DFT-r2SCAN gives TaCoNiZn [F-43m] a shortest Co–Zn bond length of 2.56 Å, a shortest Ta–Co bond length of 2.56 Å and a shortest Ta–Ni bond length of 2.56 Å.
DFT-r2SCAN gives LiNbTe3O12 [P2] a shortest Te–O bond length of 1.89 Å, a shortest Nb–O bond length of 1.96 Å and a shortest Li–O bond length of 1.98 Å.
DFT-r2SCAN predicts that Au7PdBa2 [P-4m2, No. 115] has a nearest-neighbour Au–Au distance of 2.66 Å, a shortest Pd–Au bond length of 2.77 Å and a shortest Ba–Au bond length of 3.38 Å.
r²SCAN+U predicts that CuYb2BaO5 [Pnma, No. 62] has a shortest Cu–O bond length of 1.97 Å, a shortest Yb–O bond length of 2.24 Å and a shortest Ba–O bond length of 2.61 Å.
DFT-r2SCAN gives Ag4Ca5 [P2_1/c, No. 14] a nearest-neighbour Ag–Ag distance of 2.81 Å and a shortest Ca–Ag bond length of 3.01 Å.
DFT-r2SCAN gives TlPdEr [P-62m, No. 189] a shortest Pd–Tl bond length of 2.80 Å and a shortest Er–Pd bond length of 3.01 Å.
DFT-r2SCAN predicts that Sc4PTeSe2 [P2/m, No. 10] has a shortest Sc–P bond length of 2.60 Å, a shortest Sc–Se bond length of 2.67 Å and a shortest Sc–Te bond length of 2.88 Å.
DFT-r2SCAN predicts that Ir2AlO6 [P321, No. 150] has a shortest Al–O bond length of 1.86 Å and a shortest Ir–O bond length of 1.96 Å.
r²SCAN+rVV10 gives HfBa4P4 [P-43n, No. 218] a shortest Hf–P bond length of 2.49 Å and a shortest Ba–P bond length of 3.22 Å.
r²SCAN+rVV10 gives C28H18Br4CoF2N2O2 [C2] a shortest H–C bond length of 1.08 Å, a shortest C–O bond length of 1.29 Å, a shortest N–C bond length of 1.29 Å, a shortest C–F bond length of 1.35 Å, a nearest-neighbour C–C distance of 1.37 Å and a shortest C–Br bond length of 1.90 Å.
DFT-r2SCAN predicts that Mg2ZrIn5 [I4/mmm] has a nearest-neighbour In–In distance of 3.13 Å, a shortest Mg–In bond length of 3.13 Å and a shortest Zr–In bond length of 3.13 Å.
r²SCAN+U predicts that KPb2CeBr8 [P2/m] has a shortest Ce–Br bond length of 2.92 Å, a shortest Pb–Br bond length of 2.95 Å and a shortest K–Br bond length of 3.22 Å.
DFT-r2SCAN predicts that AgPd2B [R3m, No. 160] has a shortest Pd–B bond length of 2.12 Å and a shortest Pd–Ag bond length of 2.87 Å.
DFT-r2SCAN gives SnCuMg [P-62m, No. 189] a shortest Cu–Sn bond length of 2.65 Å and a shortest Mg–Cu bond length of 2.81 Å.
r²SCAN+rVV10 gives Pu2GaCs3Br9 [P-3m1, No. 164] a shortest Pu–Br bond length of 2.86 Å, a shortest Ga–Br bond length of 2.95 Å and a shortest Cs–Br bond length of 4.03 Å.
DFT-r2SCAN gives WFe4Al5 [P4/mmm] a shortest Fe–Al bond length of 2.61 Å and a nearest-neighbour W–W distance of 2.65 Å.